Computed values

We ran SevenNet-l3i5 (machine-learned potential) on a (10-10) slab of Ta2Ni3Ge [#194] (4.2 Å thick film) and found that its surface energy γ is 2.1 J m⁻².
When a (100) slab of BaSr4Ca8 [#12] (18.9 Å thick film) is calculated with PBEsol, the surface energy γ is 0.5 J m⁻².
When a (110) slab of ScAuAg [#107] (12.4 Å thick film) is calculated with PET-OMat-S (machine-learned potential), the surface energy γ is 1.0 J m⁻².
When the (101) surface of Nb5WMn4 [P4/mmm] (6.0 Å film) is calculated with PBEsol (remark: doubtful: the cells may be in different spin or electronic states, so their differences needn't come from the stated change), the surface energy γ is 3.3 J m⁻².
We ran HSE06 on a (010) slab of PtPdIn [#12] (8.2 Å thick film) (remark: doubtful: it includes the strain energy of another functional's geometry) and found that its surface energy γ is 1.4 J m⁻².
When a (100) slab of Pt2Sn [#139] (7.8 Å thick film) is calculated with HSEsol (remark: doubtful: it includes the strain energy of another functional's geometry), the surface energy γ is 1.6 J m⁻².
When a (11-20) slab of IrCo2NiGa4 [#166] (10.3 Å thick film) is calculated with r²SCAN+rVV10 (remark: doubtful: it includes the strain energy of another functional's geometry), the surface energy γ is 1.7 J m⁻².
When the (0001) surface of Nb3C2 [R-3c] (15.0 Å film) is calculated with PBEsol, the surface energy γ is 3.5 J m⁻².
We ran PBEsol on a (11-20) slab of TiZnGa [#194] (4.2 Å thick film) and found that its surface energy γ is 1.5 J m⁻².
When a (100) slab of SrCu2SiS4 [#121] (15.3 Å thick film) is calculated with r²SCAN+SOC (remark: doubtful: it includes the strain energy of another functional's geometry), the surface energy γ is 0.4 J m⁻².
When a (010) slab of HgZn4S2Te3 [#8] (6.2 Å thick film) is calculated with r2SCAN, the surface energy γ is 0.3 J m⁻².
When a (110) slab of ScPtPdIn [#216] (9.2 Å thick film) is calculated with r²SCAN+SOC (remark: doubtful: it includes the strain energy of another functional's geometry), the surface energy γ is 1.2 J m⁻².